Calculated properties

DFT (r2SCAN) gives Au4PdSr (space group F-43m) a volume of 20 Å³/atom.
MACE-MPA-0 (machine-learned potential) predicts that PbV2O6 (space group C2/m) (remark: doubtful: it relaxed to a cell whose proportions differ from the given one's by over 8%) has a volume of 18 Å³/atom.